First-principles data

crystal; symmetry; system; functional; remark; result
Hf₆IrSb₂; P31m; -; HSE12s; -; electronic DOS in a window of about ±0.4 eV centered on the Fermi energy 0.466 states/eV per atom
gamma-Ge3N4; Fd-3m; W substituting for Ge (6-fold site), 1 in 24; SevenNet-l3i5 (machine-learned potential); -; ΔE_sub 1.04 eV
PbSnTe₂; Amm2; two-dimensional crystal, 2-layer-thick film; r²SCAN+rVV10; -; conduction-band effective mass 0.12 m_0
PtPd₉Ag₂; P4/mmm; Zn(Ag), 1-in-4 replacement; SevenNet-l3i5 (machine-learned potential); -; ΔE_sub -1.29 eV
Zr4Zn2InGa; Cmmm; -; SOGGA; -; electronic DOS in a window of about ±0.4 eV centered on the Fermi energy 0.708 states/eV per atom
Ag2CuIn4; C2/m; -; r2SCAN; -; heat of formation -0.03 eV atom⁻¹
MgPb₃S₄ (11-20) surface; R-3m; film thickness 6.1 Å; HISS; -; computed smallest direct gap 1.040 eV
HfMoO₄ (110) surface; I4₁/amd; film thickness 5.3 Å; PBEsol; -; E_vac − E_VBM 3.85 eV
Ag₄Cu₃ (100) surface; I4mm; film thickness 5.6 Å; PET-OMat-S (machine-learned potential); doubtful: the cells may differ in a second way, such as a distortion that only some of them made, so their differences needn't come from the stated change; surface energy γ 0.99 J/m^2
PbCd₅Se₆; R3; neutral Seᵢ, vs. pure elements, 24 atoms/cell; PET-MAD-S 1.6+D3(BJ) (machine-learned potential); -; defect formation enthalpy ΔHf 0.90 eV
Mg₂AgGaSe₄ (100) surface; I-42m; film thickness 8.9 Å; HISS; -; electron affinity (EA) 4.45 eV
Nb3Ru3GeSi2; P-62m; -; r2SCAN; -; heat of formation -0.60 eV atom⁻¹
HfZrVS₆; R3; neutral Vac(Hf), 36 atoms/cell; PBEsol; doubtful: the average over energy may be far from the value at the Fermi level itself, and can even change the other way; electronic DOS in a window of about ±0.4 eV centered on the Fermi energy 0.235 states/eV per atom
Al₄GaNP₄; Imm2; -; r2SCAN; -; "orientationally averaged effective hole mass (harmonic average) 0.447 m_0; excess enthalpy over a mechanical mixture of Imm2 Ga₅NP₄ and Imm2 Al₅NP₄ 24.25 meV atom⁻¹"
BaCuSbTe₃; P2₁/m; -; SevenNet-0 (machine-learned potential); -; bulk modulus 30 GPa
SrBa₂NSb; P4/mmm; -; PBEsol; -; bulk modulus 44 GPa
NaP (001) surface; P2₁2₁2₁; film thickness 10.0 Å; r2SCAN; -; E_vac − E_VBM 2.64 eV
La₃Ga₃Al; P-1; neutral Al(La) (next to 2 Al, 6 Ga and 4 La), vs. pure elements, 28 atoms/cell; r2SCAN; -; defect formation enthalpy ΔHf 1.28 eV
ZrTi2InB; P2/m; Nb substituting for Zr, 1 in 6; LDA; doubtful: it includes the strain energy of another functional's geometry; ΔE_sub 0.52 eV
Pt₂AuSn₄; R-3m; In(Sn) (6-fold site), 1-in-16 replacement; SOGGA; -; electronic DOS in a window of about ±0.4 eV centered on the Fermi energy 0.342 states/eV per atom
Ti₅NbC₃N₃; P3m1; -; HISS; -; electronic DOS in a window of about ±0.4 eV centered on the Fermi energy 0.266 states/eV per atom
ScPt₂Ga₇; Fmmm; Sn(Ga) (12-fold site), 1-in-21 replacement; r2SCAN; -; ΔE_sub 0.52 eV
ordered Cd₀.₅Zn₀.₅S₀.₇₅Se₀.₂₅; Fmm2; Te(S) (site 2 of 2), 1-in-12 replacement; r2SCAN; -; ΔE_sub 1.02 eV
NaAg3TiTe4; P-43m; Hg substituting for Ag, 1 in 12; PBEsol+DMFT; -; "largest persistent d-electron local moment in the paramagnet 0.464 μB; largest instantaneous d-electron local moment 1.599 μB"